crystal	theory	remark	result
orthorhombic molybdenum trioxide (100) on tetragonal HgCdTe2(100) [zincblende (110)]	r2SCAN+rVV10	-	work of separation 0.18 J/m²; shortest distance across 2.91 Å; interface dipole 1.12 eV
orthorhombic phosphorus(010) on tetragonal tristrontium silicate (101)	r2SCAN+rVV10	-	work of separation 0.72 J/m²; shortest distance across 1.62 Å; interface dipole 1.62 eV
B35 CoSn(0001) on chalcopyrite-type CuPN2(100)	r2SCAN+rVV10	this method failed a lab check: work of separation	work of separation 2.77 J/m²
C2/c Ta2O5(100) on R-3m RbYS2(10-14)	r2SCAN+rVV10	-	work of separation 0.67 J/m²; shortest distance across 2.37 Å; interface dipole 1.01 eV